orthorhombic Ti$_{2}$NbHfPb$_{4}$O$_{12}$ in #38; DFT-PBE (remark: doubtful: it includes the strain energy of another functional's geometry); mixing energy relative to Pb<sub>2</sub>HfTiO<sub>6</sub> and Pb<sub>2</sub>NbTiO<sub>6</sub> in the Pmm2 structure 13.11 meV per atom